| compound | space group | case | functional | remark | highest zone-center phonon frequency [cm-1] |
|---|---|---|---|---|---|
| Ni3N | P6322 | - | PET-OMAD-S (machine-learned potential) | without LO-TO splitting | 627 |
| CuPtAgAl | F4̄3m | - | r2SCAN meta-GGA | without LO-TO splitting | 233 |
| Hf₄RhIn | P4/mmm | +1.2% biaxial strain in the (001) plane | DFT (PBEsol) | without LO-TO splitting | 170 |
| FrFeF6 | R-3m | - | HSE06 hybrid DFT | without LO-TO splitting | 686 |
| D022 vanadium trialuminide | - | +0.5% biaxial strain in the (110) plane | DFT-LDA | without LO-TO splitting | 398 |
| CsRb₃Sr₂Ca₂As₄ | Fmm2 | at 1 GPa | DFT (PBEsol) | without LO-TO splitting | 212 |
| Ti₂CuAl₃ | R3̄m | - | r2SCAN meta-GGA | without LO-TO splitting | 532 |
| Sn₂GeSiO₈ | C2/m | - | PET-OMAD-S (machine-learned potential) | without LO-TO splitting | 794 |
| YZnSbS | R3̄m | - | HSE06+D3(BJ) | without LO-TO splitting | 309 |
| Sc₄HfTiIr₆ | C2/m | +1% biaxial strain in the (100) plane | r2SCAN meta-GGA | without LO-TO splitting | 291 |
| NbTa₂W₃ | Amm2 | - | DFT (PBEsol) | without LO-TO splitting | 246 |
| Al₄SnSiS₂ | I4̄ | - | PET-OMat-S (machine-learned potential) | without LO-TO splitting | 416 |
| Sc3PtO | Pm-3m | - | vdW-DF3-opt2 | without LO-TO splitting | 506 |
| CaZn2TeO6 | R3 | - | r2SCAN meta-GGA | without LO-TO splitting | 718 |
| germanium disulfide | I4̄2d | -1.2% uniaxial strain along [110] | MACE-MPA-0 (machine-learned potential) | without LO-TO splitting | 351 |
| Hg₅ZnSe₂Te₄ | P3m1 | - | r2SCAN meta-GGA | without LO-TO splitting | 181 |